{"formula": "ThBeAsN", "sg": "P4/nmm", "xc": "HSE06+D3", "volume per atom [A^3/atom]": 16.4}
{"formula": "rock-salt magnesium sulphide", "sg": "Fm-3m, #225", "xc": "r2SCAN", "volumetric mass density [g/cc]": 2.66, "energy above the lowest-energy combination of other phases [meV per atom]": -842, "cohesive energy per atom [eV/atom]": 4.01, "measured": "density = 2.68 g/cm³ (cubic, theoretical density), cohesive energy = 4 eV per atom (from formation heats)"}
{"formula": "ScZr2W6", "sg": "P-3m1, #164", "xc": "PBE", "formation enthalpy [eV/atom]": -0.08}
{"formula": "ZnIr2Se4", "sg": "Fd-3m, #227", "xc": "HSE06", "calculated bandgap [eV]": 1.64}
{"formula": "Al5O6(BO3)", "sg": "Cmc21", "xc": "r2SCAN", "volumetric mass density [g/cc]": 2.94, "energy above the lowest-energy combination of other phases [meV per atom]": -2, "cohesive energy per atom [eV/atom]": 6.51, "measured": "density = 2.92 g/cm³ (ceramic, 99% dense)"}
{"formula": "Mg10Pd9Au2", "sg": "I4/mmm, #139", "xc": "r2SCAN", "calculated bandgap [eV]": 0.00}
{"formula": "Pb3ZnSnGe4O14", "sg": "C2, #5", "xc": "r2SCAN", "formation enthalpy [eV/atom]": -1.67}
{"formula": "ScInO3", "sg": "R-3", "xc": "r2SCAN", "volume per atom [A^3/atom]": 12.2}
{"formula": "MgPtAs", "sg": "F-43m, #216", "xc": "r2SCAN", "volumetric mass density [g/cc]": 8.79, "cohesive energy per atom [eV/atom]": 4.09, "electronic density of states at the Fermi level N(EF) [per eV per atom]": 0.424}
{"formula": "YPdAl2 (010) surface", "sg": "Cmcm, #63", "xc": "RPBE", "remark": "on (010), nearest to Al", "dissociation barrier of adsorbed N2 (RPBE) [eV]": 0.44, "RPBE energy of N2 fragments coadsorbed on neighboring sites [eV]": -1.96}
{"formula": "ScIr4In4", "sg": "P-3m1, #164", "xc": "r2SCAN", "formation enthalpy [eV/atom]": -0.45}
{"formula": "scandium monoxide (ScO)", "sg": "Fm-3m, #225", "case": "(311) surface plane", "xc": "PBE", "WF [eV]": 2.95}